Calculated properties

* a-InGaZnO4 (cooling rate 3 K/ps), O atom (bonded to 1 In, 1 Ga and 1 Zn; to 2 In and 1 Ga without the defect; 2.01 Å from the defect) at an O vacancy holding one H (charge +1; as H on metal; the missing O was bonded to 2 In and 1 Zn; nearest metals Zn at 2.1 Å, In at 2.1 Å, In at 2.1 Å, Ga at 3.0 Å and Zn at 3.5 Å): LAK on r²SCAN geometries (remark: such values missed their lab check; a learned potential made the glass) quadrupole coupling C_Q of ¹⁷O 2.64 MHz